| Compound | Symmetry | Theory | Result |
|---|---|---|---|
| Ir2MnMo | No. 123 | r²SCAN | NN Mn–Ir separation 2.70 Å; NN Mo–Ir separation 2.70 Å |
| F3O3V2 | No. 1 | r2SCAN+U | NN V–O separation 1.60 Å; NN V–F separation 1.90 Å |
| ordered LaIn0.5Ga2Al1.5 | No. 115 | r²SCAN | NN Ga–Al separation 2.49 Å; NN In–Ga separation 2.71 Å; NN La–Ga separation 3.36 Å |
| CoF6LiRu | No. 163 | r2SCAN+U | NN Li–F separation 1.99 Å; NN Ru–F separation 2.01 Å; NN Co–F separation 2.03 Å |
| CrGaIr2 | No. 123 | r²SCAN | NN Ir–Ga separation 2.61 Å; NN Ir–Cr separation 2.65 Å |
| Al3Si2Y3 | No. 63 | r²SCAN | NN Al–Si separation 2.43 Å; NN Y–Si separation 2.97 Å |
| Zr2PdPt | Amm2 | r²SCAN | NN Zr–Pd separation 2.79 Å; NN Zr–Pt separation 2.79 Å |
| Sn2SbCl7 | C2/c | r2SCAN+rVV10 | NN Sb–Cl separation 2.43 Å; NN Sn–Cl separation 2.46 Å |
| CoIrNi2 | No. 119 | r²SCAN | NN Co–Ir separation 2.53 Å; NN Co–Ni separation 2.53 Å; minimum Ni–Ni interatomic distance 2.53 Å |
| Au2Ga2Mg3 | No. 65 | r²SCAN | minimum Ga–Ga interatomic distance 2.48 Å; NN Au–Ga separation 2.75 Å; NN Mg–Ga separation 2.86 Å; minimum Mg–Mg interatomic distance 2.94 Å |
| Y5Sc5Si6 | Amm2 | r²SCAN | NN Sc–Si separation 2.79 Å; NN Y–Si separation 2.85 Å |
| Y4SiTe2S | P2/m | r2SCAN+rVV10 | NN Y–Si separation 2.80 Å; NN Y–S separation 2.82 Å; NN Y–Te separation 3.10 Å |
| ScTiPdPt | F-43m | r²SCAN | NN Sc–Pd separation 2.79 Å; NN Sc–Pt separation 2.79 Å; NN Ti–Pd separation 2.79 Å |
| Co2RhV2 | No. 127 | r²SCAN | NN V–Co separation 2.31 Å; NN Co–Rh separation 2.60 Å |
| As4Au3PdSr2 | No. 115 | r²SCAN | NN Au–As separation 2.53 Å; NN Pd–As separation 2.63 Å; NN Sr–Pd separation 3.44 Å |
| C6Nb5Sc | No. 12 | r²SCAN | NN Nb–C separation 2.23 Å; NN Sc–C separation 2.26 Å |
| Ce2Cl2Ge | No. 164 | r2SCAN+rVV10 | NN Ce–Cl separation 2.92 Å; NN Ce–Ge separation 3.03 Å |
| Ge2Sr3Zn4 | No. 12 | r²SCAN | NN Zn–Ge separation 2.52 Å; NN Sr–Ge separation 3.32 Å; NN Sr–Zn separation 3.33 Å |
| ordered ScGa0.5Al0.5 | No. 51 | r²SCAN | NN Sc–Ga separation 2.86 Å; NN Sc–Al separation 2.91 Å |
| Al2Si4Sr3 | No. 12 | r²SCAN | minimum Si–Si interatomic distance 2.38 Å; NN Al–Si separation 2.44 Å; NN Sr–Si separation 3.26 Å |
| AgRhY4 | No. 216 | r²SCAN | NN Y–Rh separation 2.80 Å; minimum Ag–Ag interatomic distance 3.09 Å; NN Y–Ag separation 3.24 Å |
| Cu4Ga3PtY2 | No. 115 | r²SCAN | NN Cu–Ga separation 2.36 Å; NN Pt–Cu separation 2.51 Å; NN Y–Cu separation 3.04 Å |
| AgAlSn | No. 2 | r²SCAN | NN Ag–Al separation 2.68 Å; NN Ag–Sn separation 2.96 Å |
| Cs4CaGe3Br12 | Im-3m | r2SCAN+rVV10 | NN Ge–Br separation 2.73 Å; NN Ca–Br separation 2.81 Å; NN Cs–Br separation 3.92 Å |